First-principles data

Calculations on the ligand redistribution RuCl₄(g) + GeH₄(g) → RuHCl₃(g) + GeH₃Cl(g) with transition-state theory with Eckart tunneling on PW6B95-D3(BJ)//ωB97X-D3(BJ) (remark: not checked against measurements; a ground state's spin is unsure; spin-contaminated) yield a log10 of the rate constant in cm³ molecule⁻¹ s⁻¹ (100 °C, high-pressure limit) of -21.5, a log10 of the rate constant in cm³ molecule⁻¹ s⁻¹ (200 °C, high-pressure limit) of -19.7, a log10 of the rate constant in cm³ molecule⁻¹ s⁻¹ (300 °C, high-pressure limit) of -18.4 and a log10 of the rate constant in cm³ molecule⁻¹ s⁻¹ (400 °C, high-pressure limit) of -17.5. With transition-state theory with Eckart tunneling on PW6B95-D3(BJ)//ωB97X-D3(BJ), we obtain for the gas-phase protonolysis CpIn + HCl → InCl + CpH (remark: the same calculation in ωB97M-V missed its lab check on rates) a log10 of the rate constant in cm³ molecule⁻¹ s⁻¹ (100 °C, high-pressure limit) of -18.2, a log10 of the rate constant in cm³ molecule⁻¹ s⁻¹ (200 °C, high-pressure limit) of -17.0, a log10 of the rate constant in cm³ molecule⁻¹ s⁻¹ (300 °C, high-pressure limit) of -16.2 and a log10 of the rate constant in cm³ molecule⁻¹ s⁻¹ (400 °C, high-pressure limit) of -15.7.